First-principles data

At the GGA-PBEsol level, TiCrN2 (space group #12) shows a density of electronic states g(E) within roughly 0.4 eV on either side of the Fermi level of 0.413 states/eV per atom, a spin polarization near the Fermi level of -3.27 % and a maximum local spin moment of 1.999 μB.
At the LAK level, TiSi2 (titanium disilicide) (space group #11) shows a density of electronic states g(E) within roughly 0.4 eV on either side of the Fermi level of 0.258 states/eV per atom.
According to GGA-PBEsol, NiPd2Sn (space group #123) has a density of electronic states g(E) within roughly 0.4 eV on either side of the Fermi level of 0.654 states/eV per atom, a Voigt–Reuss–Hill shear modulus of 72.50 GPa, a Young's modulus (Voigt–Reuss–Hill average) of 191.8 GPa, a highest zone-center phonon frequency of the computed cell of 246.4 cm⁻¹, a ΔH_mix relative to Pd3Sn (Pm-3m) and Ni3Sn (Pm-3m) of 35.39 meV/atom and a νH of 0.323.
At the HSE12 level, CdIr3 (space group #44) shows a density of electronic states g(E) within roughly 0.4 eV on either side of the Fermi level of 0.432 states/eV per atom.
According to r2SCAN meta-GGA, La2CuAuZn4SnGe (space group #38) has a density of electronic states g(E) within roughly 0.4 eV on either side of the Fermi level of 0.375 states/eV per atom, a highest zone-center phonon frequency of the computed cell of 244.6 cm⁻¹ and a ΔH_mix relative to La2CuAuZn4Ge2 (Amm2) and La2CuAuZn4Sn2 (Amm2) of -2.091 meV/atom.
At the r2SCAN meta-GGA level, HfZr3V4Ge4 (space group #107) shows a density of electronic states g(E) within roughly 0.4 eV on either side of the Fermi level of 0.454 states/eV per atom.
At the r2SCAN+D3(BJ)-ATM level, Y2O (space group #70) shows a density of electronic states g(E) within roughly 0.4 eV on either side of the Fermi level of 0.588 states/eV per atom.
According to LAK, FeHfSb2 (space group #164) has a density of electronic states g(E) within roughly 0.4 eV on either side of the Fermi level of 0.448 states/eV per atom.
At the BEEF-vdW level, AgIn2NiSb2 (space group #22) shows a density of electronic states g(E) within roughly 0.4 eV on either side of the Fermi level of 0.509 states/eV per atom.
At the rMS-RPBEl level, Ir2AsPO8 (space group Imm2) shows a density of electronic states g(E) within roughly 0.4 eV on either side of the Fermi level of 0.319 states/eV per atom, a spin polarization near the Fermi level of -5.99 % and a maximum local spin moment of 0.084 μB.
According to r2SCAN+rVV10, Hf3TiSe5Te3 (space group #156) has a density of electronic states g(E) within roughly 0.4 eV on either side of the Fermi level of 0.257 states/eV per atom.
At the DFT-LDA level, Zr3TiTe8 (space group #166) (remark: doubtful) shows a density of electronic states g(E) within roughly 0.4 eV on either side of the Fermi level of 0.387 states/eV per atom.
At the vdW-DF level, ScPdSi (space group #187) shows a density of electronic states g(E) within roughly 0.4 eV on either side of the Fermi level of 0.455 states/eV per atom.
According to r2SCAN+SOC, SrAuSb (space group #38) has a density of electronic states g(E) within roughly 0.4 eV on either side of the Fermi level of 0.217 states/eV per atom.
At the rev-vdW-DF2 level, LaRuGeSi2 (space group #42) shows a density of electronic states g(E) within roughly 0.4 eV on either side of the Fermi level of 0.387 states/eV per atom.
According to HSE06 hybrid DFT, Ta3AlC2 MAX phase has a density of electronic states g(E) within roughly 0.4 eV on either side of the Fermi level of 0.120 states/eV per atom.
According to DFT-LDA, Hf2TaNbSiGe (space group #15) has a density of electronic states g(E) within roughly 0.4 eV on either side of the Fermi level of 0.502 states/eV per atom.
According to HSE06 hybrid DFT, Ta2Nb2S7Se (space group #156) has a density of electronic states g(E) within roughly 0.4 eV on either side of the Fermi level of 0.431 states/eV per atom.
According to SCAN, NbIr3 (space group #194) has a density of electronic states g(E) within roughly 0.4 eV on either side of the Fermi level of 0.363 states/eV per atom.
At the WC level, ZrV5C6 (space group P4/mmm) (on the lattice of ZrTi5C6) shows a density of electronic states g(E) within roughly 0.4 eV on either side of the Fermi level of 0.641 states/eV per atom.
According to r2SCAN meta-GGA, Ca4Au4Bi3As (space group #44) has a density of electronic states g(E) within roughly 0.4 eV on either side of the Fermi level of 0.169 states/eV per atom.
At the HSE06 hybrid DFT level, Ti2CoAl2 (space group #2) shows a density of electronic states g(E) within roughly 0.4 eV on either side of the Fermi level of 0.468 states/eV per atom.
According to v2-sregTM, Rh2PdAuNi4Ge4 (space group I4mm) (-0.8% biaxial strain in the (001) plane) has a density of electronic states g(E) within roughly 0.4 eV on either side of the Fermi level of 0.301 states/eV per atom.
According to vdW-DF3-opt1, Zn3IrSn8 (space group #221) has a density of electronic states g(E) within roughly 0.4 eV on either side of the Fermi level of 0.507 states/eV per atom.